nickel monosilicide (NiSi) [Pnma, No. 62], unsupported 0.67-nm-thick nanosheet with (010) faces, made, 4 layers of atoms, upper face decorated with ordered chlorine adatoms at an areal density of 3.5 nm⁻² by r2SCAN meta-GGA => N(EF) per atom of the conductor 0.324 states/(eV atom)
Ir50Ti50 in amorphous form, generated by melt quenching by r²SCAN on PBEsol geometries (remark: a learned potential made the glass) => electronic DOS N(εF) per atom 0.70 states/(eV atom)
tantalum (Ta) [Im-3m, No. 229], W randomly substituted for Ta, 12.0 defects per 100 lattice sites by r²SCAN on PBEsol geometries => g(EF), electronic density of states per atom at the Fermi level 1.1 states/(eV atom)
Mo36Si54O10 in amorphous form, generated by melt quenching by r²SCAN on PBEsol geometries (remark: its elements have begun to separate, so it may depend on the cell's size; a learned potential made the glass) => electronic DOS N(εF) per atom 0.40 states/(eV atom)
triniobium aluminide (Nb3Al) [Pm-3n, No. 223], unsupported 1.5-nm-thick nanosheet with (100) faces, made, 11-atomic-layer film, mixed Al–Nb termination at each surface by PBEsol + non-self-consistent spin-orbit coupling on rescaled r²SCAN geometries (remark: functionals differ widely on its moments) => g(EF), electronic density of states per atom at the Fermi level 1.29 states/(eV atom)
scandium trialuminide (Al3Sc) [Pm-3m, No. 221], Zn randomly substituted for Al, defect-to-lattice-site ratio 5.8:100, corresponding to 8% of the aluminum positions by r²SCAN on PBEsol geometries => g(EF), electronic density of states per atom at the Fermi level 0.30 states/(eV atom)
Ru2Al3 [I4/mmm], free-standing 1.09 nm thick (110) film, 5 atomic layers by PBEsol + non-self-consistent spin-orbit coupling on rescaled r²SCAN geometries => g(EF), electronic density of states per atom at the Fermi level 0.467 states/(eV atom)
titanium (Ti) [P63/mmc, No. 194], free-standing [10-10] NW (diameter 0.42 nm), 4 atoms per unit cell by r2SCAN meta-GGA (remark: magnetic here, unlike the bulk, perhaps spuriously; a lower magnetic state may have been missed) => g(EF), electronic density of states per atom at the Fermi level 1.14 states/(eV atom)
vanadium trialuminide (Al3V) [I4/mmm, No. 139], disorder due to antisite defects, D0₂₂, long-range order parameter S = 0.00 (S = 1 fully ordered, S = 0 random), ferromagnetic starting moments by LDA on PBEsol geometries (remark: a cell changed shape, which a film might not allow) => g(EF), electronic density of states per atom at the Fermi level 0.62 states/(eV atom), E − E_perfect per atom 0.197 eV/atom
titanium monosilicide (TiSi) [Pnma, No. 62], Ti randomly substituted for Si, defect site fraction 12.0/100 overall, 24% on Si sites, spin-polarized with FM initial guess by DFT (PBEsol) (remark: the lattice partly rebuilt itself on relaxing; a cell changed shape, which a film might not allow; relaxed without spin) => g(EF), electronic density of states per atom at the Fermi level 0.81 states/(eV atom)
Pt2Al3 [P-3m1], free-standing 1.25 nm diameter [0001] nanowire, 40 atoms per repeat, as Al24Pt16 by PBEsol on rescaled r²SCAN geometries => g(EF), electronic density of states per atom at the Fermi level 0.401 states/(eV atom)
Ta60C15N25 in amorphous form, generated by melt quenching by r²SCAN on PBEsol geometries (remark: a learned potential made the glass) => electronic DOS N(εF) per atom 0.37 states/(eV atom)
Ru36W24C40 in amorphous form, generated by melt quenching by r²SCAN on PBEsol geometries (remark: some light atoms bonded to each other; not fully relaxed; a learned potential made the glass) => electronic DOS N(εF) per atom 0.47 states/(eV atom)
TaSi2 [P6222], free-standing 1.07 nm diameter [2-1-10] nanowire, 30 atoms per repeat, as Ta10Si20 by r2SCAN meta-GGA (remark: partly reconstructed from the ideal cut; magnetic here, unlike the bulk, perhaps spuriously; functionals differ widely on its moments) => g(EF), electronic density of states per atom at the Fermi level 0.519 states/(eV atom)
Co [Fm-3m], free-standing 0.83 nm diameter [111] nanowire, 31 atoms per repeat by DFT (PBEsol) (remark: a lower magnetic state may have been missed) => g(EF), electronic density of states per atom at the Fermi level 0.620 states/(eV atom)
HfSi2 [Cmcm], free-standing 1.7 nm thick (010) film, 11 atomic layers, both faces Si-terminated and cut 2.10 Å above the next Hf layer by PBEsol + non-self-consistent spin-orbit coupling on rescaled r²SCAN geometries => g(EF), electronic density of states per atom at the Fermi level 0.384 states/(eV atom)
Ta45N30O25 in amorphous form, generated by melt quenching by r²SCAN on PBEsol geometries (remark: a learned potential made the glass) => electronic DOS N(εF) per atom 0.25 states/(eV atom)
amorphous Ni60Al15O25, melt-quenched, begun with parallel moments by r²SCAN on PBEsol geometries (remark: its elements have begun to separate, so it may depend on the cell's size; this functional tends to overestimate metals' moments; a learned potential made the glass) => electronic DOS N(εF) per atom 0.62 states/(eV atom)
hafnium nitride (HfN) [Fm-3m, No. 225], unsupported 2.99-nm-thick nanosheet with (111) faces, made, 23 atomic planes, top and bottom surfaces terminated by hafnium by PBEsol + non-self-consistent spin-orbit coupling on rescaled r²SCAN geometries (remark: a slightly lower magnetic state may exist) => g(EF), electronic density of states per atom at the Fermi level 0.424 states/(eV atom)
trinickel silicide (Ni3Si) [Pm-3m, No. 221], Ni randomly substituted for Si, defect site fraction 5.8/100 overall, 23% on Si sites, spin-polarized with FM initial guess by DFT (PBEsol) => g(EF), electronic density of states per atom at the Fermi level 1.1 states/(eV atom)
Ta72C18N10 in amorphous form, generated by melt quenching by r²SCAN on PBEsol geometries (remark: a learned potential made the glass) => electronic DOS N(εF) per atom 0.48 states/(eV atom)
rhodium (Rh) [Fm-3m, No. 225], W randomly substituted for Rh, 2.9 defects per 100 lattice sites by r²SCAN on PBEsol geometries => g(EF), electronic density of states per atom at the Fermi level 1.1 states/(eV atom)
Ru [P63/mmc], randomly placed Hf atoms on Ru sites, 12.0 per 100 lattice sites by LDA on PBEsol geometries => g(EF), electronic density of states per atom at the Fermi level 0.85 states/(eV atom)
CoSi2 [Fm-3m], free-standing 0.6 nm diameter [100] nanowire, 12 atoms per repeat, as Co4Si8 by r2SCAN meta-GGA (remark: partly reconstructed from the ideal cut; magnetic here, unlike the bulk, perhaps spuriously; another spin state competes; another spin state is nearly tied, and may conduct very differently) => electronic DOS per atom at the Fermi energy (smearing applied, Fermi energy in the bandgap) 0.0345 states/(eV atom)